- HgB$_2$C$_8$As$_8$ (P$\bar{3}$m1): rVV10 formation energy 1.22 eV/atom
- Ba$_3$SeO$_6$ (R$\bar{3}$): HSE06 formation energy -2.06 eV/atom
- Sr$_2$PbSnO$_6$ (P2$_1$/c): rev-vdW-DF2 (remark: doubtful: it includes the strain energy of another functional's geometry) formation energy -2.21 eV/atom
- ordered InAs$_{0.4}$Sb$_{0.6}$ (Imm2): LDA formation energy -0.14 eV/atom